First-principles data

With r2SCAN+rVV10, we obtain for a surface Ru atom (bonded to 9 Ru, and to Ga of the adsorbate; level with the adsorbate-free surface's top heavy atom; one of 3 alike) beside the adsorbed product of the step GaMe3 → GaMe2* + Me* on clean Ru(0001) surface (coverage 0.99 per nm²) (remark: the product may have lower forms) a shortest Ru–Ru bond of 2.58 Å, a longest Ru–Ru bond length of 2.74 Å and a Ru–Ga(ads) bond length of 2.57 Å.